Computed values

When the reaction Ru(dmbd)(CO)3* + O* → Ru(CH3C(CH2)C(CH2)CH2)(CO)3* + OH* on Ru(10-15) (dmbd: 2,3-dimethylbutadiene) is calculated with r2SCAN+rVV10//rev-vdW-DF2 (remark: this method puts whole depositions too far uphill), the reaction energy (each species adsorbed separately) is 0.16 eV. When the aqueous half-reaction [WOCl(OH)3(H2O)]⁻ + H⁺ + e⁻ ⇌ [WCl(OH)4(H2O)]⁻ is calculated with ωB97M-V/SMD//B3LYP-D4 with 12 explicit outer waters (remark: the method's mean absolute error on like measurements is 0.19 V), the standard reduction potential vs SHE is -0.69 V. We ran LAK on r2SCAN geometries on an In atom (bonded to 5 O; 2.64 Å from the defect) at an O vacancy holding one H (charge -1; as H on metal; the missing O was bonded to 3 In and 1 Ga; nearest metals In at 2.2 Å, In at 2.6 Å, Ga at 2.7 Å, In at 2.8 Å and In at 3.3 Å) in non-crystalline In–Ga–Zn oxide with [In]:[Ga]:[Zn] = 5:1:6 (remark: such values missed their lab check, which had only other elements; a learned potential made the glass; it may ionize in a larger cell; metals trap two of the electrons, and in HSE06 such forms are almost never as stable as charge +1) and found that its quadrupole coupling C_Q of ¹¹⁵In is -326 MHz. We ran r²SCAN on tetragonal niobium trialuminide (NbAl$_{3}$) (I4/mmm) (D0₂₂, ideal tension in [001], relaxed transverse and shear stresses) and found that its true tensile stress (at 1% tensile strain) is 2.75 GPa, its true tensile stress (at 2.5% tensile strain) is 6.65 GPa, its true tensile stress (at 5% tensile strain) is 12.6 GPa, its true tensile stress (at 7.5% tensile strain) is 17.8 GPa, its true tensile stress (at 10% tensile strain) is 22.1 GPa and its true tensile stress (at 12.5% tensile strain) is 25.7 GPa. When a C atom (in C4H10AlO; bonded to H, O and 2 C) of the adsorbed product of the step O-H* + AlMe2(OiPr) → O-AlMe(OiPr)* + CH4 on Ge(100)-2×1 surface saturated with H–Ge–Ge–OH dimers, all oriented the same way within a row (θ = 0.78 nm⁻²) is calculated with r2SCAN ΔSCF on r2SCAN+rVV10 geometries (remark: not checked against measurements; the product may have lower forms), the core-level C 1s binding-energy shift (relative to C bonded to H, O and 2 C in gaseous AlMe2(OiPr)) is -1.29 eV, the initial-state part of the C 1s shift (relative to C bonded to H, O and 2 C in gaseous AlMe2(OiPr)) is -0.02 eV and the final-state (screening) part of the C 1s shift (relative to C bonded to H, O and 2 C in gaseous AlMe2(OiPr)) is -1.27 eV. When the aqueous cleavage of the Si-N bond of Si(OSiH3)2(NH2)-NHSiH3 (a cluster model of silicon oxynitride) by HO2⁻ (keeping its O-O bond) (3 added explicit waters, c(etchant) = 1 mol/L, along the associative path) is calculated with ωB97M-V/SMD//B3LYP-D4 (remark: this method missed its lab check; probably overstates the barrier, as another protonated group would leave first; ωB97M-V's Si-N barriers are far below those from measured etch rates), the Gibbs energy barrier at 25 °C (largest rise from the reactants or any minimum reached first, even off the path) is 39.4 kJ/mol, the log10 of the Eyring rate per bond in s⁻¹ (25 °C, 1 mol/L of etchant) is 5.9 and the log10 of the second-order Eyring rate constant per bond in L mol⁻¹ s⁻¹ (25 °C, dilute limit) is 6.2. When the gas-phase dissociation VCp(OH) → V(OH) + Cp is calculated with CCSD(T)//ωB97X-D3(BJ) (remark: not checked against measurements), the bond dissociation energy at 0 K is 4.91 eV. When Ag-doped ferromagnetic Ni(100) (one Ni site substituted, 5.2 Å below the surface) is calculated with rev-vdW-DF2, the height of Ag above the clean surface's top atoms is -5.14 Å, the displacement of Ag from the lattice site is 0.05 Å, the distance from Ag to the nearest Ni is 2.52 Å, the Bader charge of Ag is -0.16 e, the change in the slab's magnetic moment is -0.9 μB and the largest displacement of a host atom is 0.13 Å. We ran RPBE//rev-vdW-DF2 on Ru(PF$_{3}$)(a) → Ru(a) + PF$_{3}$(a) on the RuAl(110) surface terminated by both Al and Ru (remark: this method puts whole depositions too far uphill) and found that its reaction energy (each species adsorbed separately) is -0.46 eV. When a metal with a share of the trapped electrons at an O vacancy holding one H (charge -1; with two electrons trapped on metals) in low-density amorphous InGaZnO$_{4}$ (5.24 g/cm³) is calculated with HSE06 ΔSCF on r2SCAN geometries (remark: not checked against measurements; a learned potential made the glass; some sites may ionize in a larger cell; most sites are probably less stable than at charge +1), the scatter (1σ) of the core-level Ga 2p binding-energy shift (over 11 sites where that is Ga) is 0.28 eV and the scatter (1σ) of the core-level Zn 2p binding-energy shift (over 11 sites where that is Zn) is 0.36 eV. We ran r²SCAN on Al on Ge's site next to N on O's site in α-quartz GeO2 (P3121) (charge +1, C1 symmetry, local vibrational mode: the 2nd highest of 5 found about its light atoms, in a phonon gap) and found that its share of the mode's kinetic energy (on the defect's N) is 0.75, its share of the mode's kinetic energy (on an O 1.34 Å from the defect's N) is 0.12, its share of the mode's kinetic energy (on an Al 1.98 Å from the defect's N) is 0.07, its share of the mode's kinetic energy (on a Ge 1.93 Å from the defect's N) is 0.02 and its angle of the motion from the c axis (for the defect's N) is 85 degrees. We ran HSE06-D3(BJ)//r2SCAN+rVV10 with a ωB97M-V cluster correction on the etch step (*O)3Si(CH3) + HF(g) + NH3(g) → (*O)3SiF + CH4(g) + NH3(g) (HF replacing CH3, with NH3 as the proton's relay) on α-cristobalite SiO$_{2}$(101) with 4.9 × 10¹⁴ Si-CH$_{3}$ cm⁻² (computational cell spanning 1.63 nm² in the surface plane) (remark: r2SCAN+rVV10 missed its lab check on barriers) and found that its activation barrier (from the adsorbed state) is 1.67 eV, its transition-state energy (relative to the separated reactants) is 0.80 eV and its reverse barrier (from the adsorbed products) is 2.76 eV. We ran HSE06-D3(BJ)//r2SCAN+rVV10 on the reaction H2O(g) → OH* + H* (dissociative adsorption; OH goes to the Ga atom and H to the P atom) at the two atoms of one dimer (bare Ga and bare P) on clean GaP (001) 2×4 mixed-dimer structure (calculated in a cell of 2.36 square nanometers) (remark: not checked against measurements) and found that its adsorption energy before reaction (negative if bound) is -0.55 eV and its reaction energy (from the separated reactants to the product) is -0.74 eV. When the reaction Ti(CH3CH(CH3)O)4* → Ti(CH3CH(CH3)O)3(CH3C(CH3)O)* + H* on Si/Ti-terminated Ti5Si3(0001) is calculated with optB88-vdW//rev-vdW-DF2 (remark: this method puts whole depositions too far uphill; the program warned about an electronic state), the reaction energy (each species adsorbed separately) is -0.51 eV. When Ti on Al's site next to Zr on Al's site in wurtzite AlN (P63mc) (in its lowest form at each charge) is calculated with r²SCAN (remark: not checked against measurements), the relaxation volume (charge 0) is 13.0 Å³, the slope of the formation energy with tensile biaxial strain in the (001) plane (charge 0) is -429 meV/%, the slope of the formation energy with tensile strain under uniaxial stress along [100] (charge 0, minimum over orientations) is -155 meV/% and the slope of the formation energy with tensile strain under uniaxial stress along [100] (charge 0, maximum over orientations) is -152 meV/%. When the gas-phase abstraction Ru(cymene)(tmm) + F → Ru(cyclo[C(CH(CH3)2)CHCHC(CH2)CHCH])(tmm) + HF (cymene: p-cymene, tmm: trimethylenemethane) is calculated with PBE0-D3(BJ)//ωB97X-D3(BJ) (remark: the same calculation in ωB97M-V missed its lab check on transition metals' reaction enthalpies), the reaction enthalpy at 298 K is -182.5 kJ/mol. We ran HSE on Cl replacing O in cuprite (copper(I) oxide) (M$_{tot}$ = 1 μ_B at q = 0, M$_{tot}$ = 0 μ_B at q = -1, metastable state at q = 0) (remark: it has rearranged away from the named sites; one charge is never the lowest (negative U); one vibration describes it poorly; from an extrapolated curve; such barriers missed their lab check, and real ones can be far lower) and found that its classical capture barrier from the configuration-coordinate curves (hole capture at charge -1) is 0.70 eV. When an O atom (bonded to 3 In and 1 Zn; 2.59 Å from the defect) at an O vacancy holding one H (charge -1; as H on metal; the missing O was bonded to 2 In, 1 Ga and 1 Zn; nearest metals Zn at 2.0 Å, Ga at 2.1 Å, In at 2.3 Å, In at 2.5 Å and In at 3.2 Å) in non-crystalline In–Ga–Zn oxide with [In]:[Ga]:[Zn] = 3:1:1 is calculated with HSE06 on r2SCAN geometries (remark: such values missed their lab check; a learned potential made the glass; it may ionize in a larger cell; metals trap two of the electrons, and in HSE06 such forms are almost never as stable as charge +1), the quadrupole coupling C_Q of ¹⁷O is 2.39 MHz. We ran HSE06 on r2SCAN+rVV10 geometries on ZrO$_{2}$:Pr (Pca2₁, 6.25% cation-site substitution, 1.56% of O sites vacant for charge balance) (fully relaxed, one Zr$_{30}$Pr$_{2}$O$_{63}$ SQS, uniform switching through the tetragonal P4_2/nmc structure) (remark: not checked against measurements) and found that its switching barrier is 40.5 meV per formula unit. We ran r²SCAN on an O atom (bonded to 3 In and 1 Ga; 2.89 Å from the defect) at interstitial H (charge -1; as a hydroxyl; nearest metals Ga at 2.6 Å, In at 2.7 Å, In at 2.9 Å, In at 2.9 Å and Ga at 2.9 Å) in a-InGaO (In:Ga = 1:1) (remark: not checked against measurements; a learned potential made the glass; metals trap two of the electrons, and in HSE06 such forms are almost never as stable as charge +1; without the cell's charged background, about 0.2 eV higher per unit of positive charge; with the core hole its sign may differ) and found that its initial-state O 1s binding-energy shift (relative to its element's mean in the defect-free film) is 0.48 eV and its initial-state O 1s binding-energy shift (relative to the same atom without the defect) is -0.27 eV. We ran r2SCAN+rVV10 on the etch step (*GeH)(*Si)2Si(OH) + HF(g) → (*GeH)(*Si)SiF(OH) + *SiH (HF breaking the Si-Si back bond) on Si$_{0.5}$Ge$_{0.5}$(100) terminated by Si(OH)–Ge(H) dimers, on alternate sides of the row (r(Si–O) 1.66 Å, r(Si–Si) 2.35 and 2.37 Å, r(Si–Ge) 2.47 Å in the initial state, 1.22 nm² cell) (remark: one random arrangement of the alloy) and found that its Si-F distance at the transition state (a bond that the reaction forms) is 2.17 Å, its Si-H distance at the transition state (a bond that the reaction forms) is 1.68 Å, its F-H distance at the transition state (a bond that the reaction breaks) is 1.37 Å, its Si-Si distance at the transition state (a bond that the reaction breaks) is 2.70 Å and its lower bound on the transition state's imaginary frequency is 737 cm-1. When interstitial Fe in α-Al2O3 (R-3c) (net spin 0 μB at charge +2 and 1 μB at charge +1, in a metastable form at charge +1) is calculated with HISS (remark: the spin is unsure; a lower electronic state was found; such values missed their lab check), the vertical emission energy if radiative (electron capture at charge +2) is 2.11 eV, the vertical photoionization energy (electron release from charge +1) is 5.55 eV, the vertical emission energy if radiative (hole capture at charge +1) is 3.90 eV and the vertical photoionization energy (hole release from charge +2) is 7.34 eV. We ran r2SCAN+rVV10 on the reaction La-O + H2 → La-H + H-O of one molecule with one La-O bond in amorphous La2O3 (mean over 2 typical bonds) (remark: barely checked against measurements; a learned potential made the glass; probably about 0.2 eV too low, to judge by coupled cluster on molecules; the search is unsure in glasses with a metal; many such bonds gave no path; the molecule may have easier ways to react; at some sites the attacked bond doesn't fully break; the product is barely a minimum; at some sites it includes a lasting rearrangement of the glass) and found that its transition-state energy (relative to the free gas and the empty glass) is 0.87 eV. When a C atom (bonded to 3 H and N; C-N 1.44 Å; one of 2 alike) of intact adsorbed Ti(NMe2)4 on pristine (0001) facet of β-phase Si$_{3}$N$_{4}$ (θ = 0.67 nm⁻²) is calculated with PBEsol ΔSCF on r2SCAN+rVV10 geometries (remark: not checked against measurements; the surface is metastable, as it has a lower form; at best metastable, as a reacted form is lower), the core-level C 1s binding-energy shift (relative to C bonded to 3 H and N in gaseous Ti(NMe2)4, a mean over 8 such atoms) is 1.73 eV. We ran r²SCAN on an O atom (bonded to 3 In and 1 Ga; 2.41 Å from the defect) at an O vacancy (charge 0; the missing O was bonded to 3 In and 1 Ga; nearest metals Ga at 1.6 Å, In at 2.0 Å, In at 2.6 Å, In at 2.6 Å and In at 3.6 Å) in non-crystalline In–Ga–Zn oxide with [In]:[Ga]:[Zn] = 3:2:1 (remark: not checked against measurements; a learned potential made the glass; with the core hole its sign may differ) and found that its initial-state O 1s binding-energy shift (relative to its element's mean in the defect-free film) is 0.61 eV and its initial-state O 1s binding-energy shift (relative to the same atom without the defect) is 0.30 eV. We ran ωB97X-D3(BJ) on the transition state of the gas-phase reaction CoCp2 + Si(OH)3(Si(OH)3) → Co(Si(OH)3)Cp + Si(OH)3(cyclo[CHCHCHCHCH]) (doublet path, step 2 of 2; second reactant: a molecular model of an oxygen vacancy, which is an Si-Si bond; surface modeled: silica) (remark: another of the model's groups binds in the highest saddle, which may lie too low) and found that its Co-C distance (bond that the reaction breaks) is 2.16 Å, its Co-C Mayer bond order (bond that the reaction breaks) is 0.79, its Si-Si distance (bond that the reaction breaks) is 3.29 Å, its Si-Si Mayer bond order (bond that the reaction breaks) is 0.07, its Co-Si distance (bond that the reaction forms) is 2.23 Å and its Co-Si Mayer bond order (bond that the reaction forms) is 0.89. We ran PBEsol ΔSCF on r2SCAN+rVV10 geometries on a Ga atom (in C2H5Ga; bonded to C, and to 4 O of the surface) of the adsorbed product of the step O-H* + O-GaEt2* → (O)2GaEt* + C2H6 (earlier: GaEt3 binds at O-H and loses Et as C2H6) on (010)-oriented β-Ga$_{2}$O$_{3}$ with a hydroxylated surface (terminal OH: 5.8 × 10¹⁴ cm⁻², bridging OH: 5.8 × 10¹⁴ cm⁻²) (θ = 0.73 nm⁻²) (remark: its lab check passed, but had no case like this; its calibration, in a metal, may not carry over; the product may have lower forms) and found that its core-level Ga 2p3/2 binding energy (from the vacuum level of the adsorbate-free surface, calibrated to one measured line) is 1121.86 eV. We ran CCSD(T)//ωB97X-D3(BJ) on the gas-phase dissociative ionization e⁻ + SnCl2(OiPr) → SnCl(OiPr)⁺ + Cl + 2 e⁻ (remark: not checked against measurements) and found that its thermochemical threshold energy at 0 K is 11.00 eV. When O interstitial near the amorphous Al$_{2}$O$_{3}$/amorphous InGaZn$_{4}$O$_{7}$ interface (4.4 Å deep in the amorphous Al$_{2}$O$_{3}$ measured from interface #1, number of Al bonds 3 for charge +2 e and 4 for charge -2 e) is calculated with HSE (remark: one site in one model; the defect moves or rebonds away from this site; this method missed its lab check), the transition level above valence band of amorphous InGaZn4O7 (0/-2) is 1.56 eV, the transition level below conduction band of amorphous InGaZn4O7 (0/-2) is 0.91 eV, the transition level above valence band of amorphous Al2O3 (0/-2) is 1.53 eV and the transition level below conduction band of amorphous Al2O3 (0/-2) is 3.90 eV. We ran ωB97M-V/SMD//B3LYP-D4 on the second transition state of Si-O bond rupture in the wet etching of SiO$_{2}$ by aqueous OH⁻ (cluster model SiF$_{3}$-OSiH$_{3}$) (6 further explicit waters, etchant at 1 mol/L, associative path; at this point: Si-O forms) and found that its Si-O Wiberg bond order (bond to the leaving group) is 0.63, its intrinsic atomic orbital charge on the central Si is 1.97 e, its intrinsic atomic orbital charge on the leaving O is -1.00 e and its Si-O Wiberg bond order (forming bond) is 0.10. We ran r²SCAN on O-site N near the a-HfO$_{2}$/a-In$_{2}$O$_{3}$ interface (2.3 Å into the a-In$_{2}$O$_{3}$ from interface 1) (remark: one site in one model; a metastable level in HSE06; the glass itself may hold the carrier; includes a wider rearrangement of the stack; the same calculation in HSE06 missed its lab check) and found that its transition level above valence band of amorphous In2O3 (+3/+2) is 0.67 eV. When the aqueous cleavage of the Si-O bond of Si(OH)$_{3}$-OSi(CH$_{3}$)$_{3}$ (a cluster model of a silylated oxide or low-k film) by water (associative pathway in pure water, 3 extra explicit H2O) is calculated with B3LYP-D4/C-PCM (remark: this method missed its lab check), the Gibbs energy rise at 25 °C (between the two points that set ωB97M-V's barrier) is 104.7 kJ/mol.